DFT results

SiC (carborundum) in P6₃/mmc
functional: non-SCC DFTB (tight binding)
relative energy vs. the P3m1 polymorph: 1021 meV per atom